Within DFT (LDA), α-quartz GeO2 (P3121) is found to have a relative energy E_rel (reference: P3221 structure) of 0.00 meV per atom.
Within DFT (r2SCAN), cinnabar HgTe is found to have a relative energy E_rel (reference: P3221 structure) of -0.10 meV per atom.
Within revPBE, stishovite (SiO2) is found to have a relative energy E_rel (reference: P3221 structure) of 255.0 meV per atom.
fluorite-type SnO2 (Fm-3m) was studied in PBE+D3(BJ) (remark: doubtful: it includes the strain energy of another functional's geometry), where its relative energy E_rel (reference: P3221 structure) equals -278.7 meV per atom.